Computed values

* ordered MgS0.4Te0.6 (space group I-4m2): r2SCAN+D3(BJ) volume 28.2 Å³/atom
* KAgTe (space group P63/mmc): SevenNet-l3i5 (machine-learned potential) bulk modulus 22 GPa
* B2 CoTi (space group Pm-3m), +3% biaxial (110) strain at constant perpendicular cell length: HSE06 (remark: doubtful) density of states within about 0.2 eV of the Fermi level 0.312 states/eV per atom, spin polarisation near the Fermi level 57.25 %, largest spin moment on one atom 1.778 μB
* Bi12SnO20 (space group I23): HSE06 bulk modulus 56 GPa
* MgCdSi2As4 (space group I-4): PET-MAD-S 1.6+D3(BJ) (machine-learned potential) elastic constant C44 45.63 GPa, Poisson's ratio (Hill average) 0.283, longitudinal speed of sound in a polycrystal 4.959 km/s, transverse speed of sound in a polycrystal 2.726 km/s, elastic Debye temperature 316.8 K
* KICl2 (space group P63/mmc): GGA-PBEsol elastic constant C44 -0.08 GPa
* face-centered cubic Pt, under uniaxial strain of +3% in the [001] direction: HSE06 computed band gap 0.00 eV; vs lab value: unstrained Pt (Fm-3m): band gap 0 eV (a metal, no gap)
* CuAuAgIn intermetallic (space group I-4m2): r2SCAN+rVV10 density of states within about 0.2 eV of the Fermi level 0.292 states/eV per atom, mean Fermi velocity 11.90 10⁵ m/s
* cadmium yttrium scandium nitride (CdY2ScN) (space group P4/mmm): PET-OMAD-S (machine-learned potential) (remark: without LO-TO splitting) top optical phonon 417 cm-1
* orthorhombic Ni2BaP4: vdW-DF-cx density of states within about 0.2 eV of the Fermi level 0.313 states/eV per atom
* Ba2AuAs (space group R3m): PET-OMAD-S (machine-learned potential) bulk modulus 26 GPa
* In4As3Bi (space group P-43m): r²SCAN (remark: without LO-TO splitting) top optical phonon 198 cm-1